DFT results

MgSiO3 (R3c) by DFT (PBEsol) => CBM effective mass 0.39 m₀
InGaN2 (P3m1), -1% uniaxial strain along [0001] by revPBE => CBM effective mass 0.07 m₀
PbCaHf₂O₆ (I4̄2m, No. 121) by DFT (r2SCAN) (remark: doubtful) => CBM effective mass 0.45 m₀
hafnium disulphide, 2D sheet by PW91 => CBM effective mass 0.44 m₀
Mg₂TiGeO₆ (R3, No. 146), -2.4% (101̄0) biaxial strain, out-of-plane dimension fixed by PBE+U => CBM effective mass 1.47 m₀
Sc₃InN₄ (Cmmm, No. 65), +2% axial strain along [001] at fixed cross-section by DFT (PBE) => CBM effective mass 0.32 m₀
aluminium chloride (C2/m, No. 12), (001) plane strained biaxially by +1.2% by PBE+D3(BJ) => CBM effective mass 1.18 m₀
LaLuO3 (P21/m) by PBEsol+D3(BJ) => CBM effective mass 1.37 m₀